Computed values

[DFT-PBEsol] cubic ScTh3As4 (space group Pm-3m, #221) (remark: doubtful): enthalpy of mixing ΔH_mix from the Fm-3m end members ThAs and ScAs = 75.48 meV atom⁻¹